First-principles data

Task: estimate the r2SCAN on r2SCAN+rVV10 geometries result for intact adsorbed benzotriazole on SiO2 (amorphous, dried, strained and exposed Si, free OH: 1.4/nm²) (0.69 nm⁻² coverage) (remark: one small patch, and a learned potential made the glass; the surface is metastable, as it has a lower form).
Answer: ΔE_vac relative to the adsorbate-free surface -1.68 eV